Calculated properties

With ωB97M-V/SMD//B3LYP-D4 with no outer waters, we obtain for aqueous-phase [Sr(C₄H₄O₆)(OH)(H₂O)₅]− (distorted pentagonal bipyramidal, singlet, ligand bound by 1 carboxyl O, protonated at alcohol O ×2; ligand, in any protonation state: L-tartrate) an intrinsic atomic orbital charge on Sr of 1.79 e, an intrinsic atomic orbital charge on the L-tartrate ligand of -1.79 e, a mean intrinsic atomic orbital charge per water ligand of -0.03 e, an intrinsic atomic orbital charge on the hydroxide ligand of -0.82 e and an intrinsic atomic orbital charge on the most positive H of 0.425 e.